First-principles data

Calculations on the etch step *TiCl3 + HCl(g) → *TiCl3-Cl + H (on 1 O) (HCl splitting its H-Cl bond; once the site has reacted with 3 HCl) on pristine (101) facet of anatase TiO2 (A = 1.16 nm² per surface cell) with rev-vdW-DF2//r2SCAN+rVV10 (remark: not checked against measurements; other bonds change too) yield a reaction energy of the same dissociation from separated reactants to the lowest-energy product found (bonding may differ from the equation) of -0.77 eV.
Calculations on the etch step *SnF + HCl(g) → *SnF-Cl + H (on 1 F) (HCl splitting its H-Cl bond) on fluorinated rutile SnO2(110), with 4.7 terminal F and 4.7 bridging F per nm² (1.29 nm² cell) with RPBE//r2SCAN+rVV10 (remark: not checked against measurements; other bonds change too; sensitive to the slab's thickness) yield a reaction energy of the same dissociation from separated reactants to the lowest-energy product found (bonding may differ from the equation) of 2.00 eV.
With RPBE//r2SCAN+rVV10, we obtain for the etch step HCl(g) → Cl (held as an anion, near the surface but with no covalent bond to it) + H (on 1 O) (HCl splitting its H-Cl bond, starting over Ga and O) on amorphous InGaZnO4 (6.9 OH/nm²) (A = 1.16 nm² per surface cell) (remark: not checked against measurements; one patch of a glass that a learned potential made; other bonds change too; the surface is metastable, as it has a lower form) a reaction energy of the same dissociation from separated reactants to the lowest-energy product found (bonding may differ from the equation) of -1.37 eV.
Calculations on the etch step *HfCl + HCl(g) → *HfCl-Cl + H (on 1 O) (HCl splitting its H-Cl bond; once the site has reacted with 1 HCl) on adsorbate-free m-HfO2(001) (A = 1.06 nm² per surface cell) with rev-vdW-DF2//r2SCAN+rVV10 (remark: not checked against measurements; other bonds change too; the surface is metastable, as it has a lower form) yield a reaction energy of the same dissociation from separated reactants to the lowest-energy product found (bonding may differ from the equation) of -1.21 eV.
Calculations on the etch step *PH + HI(g) → I (on 1 P) + *PH-H (HI splitting its H-I bond) on InP(100)-(2×2), ending in P dimers with one H each (A = 1.39 nm² per surface cell) with r2SCAN+rVV10 (remark: not checked against measurements; other bonds change too) yield a reaction energy of the same dissociation from separated reactants to the lowest-energy product found (bonding may differ from the equation) of -1.34 eV.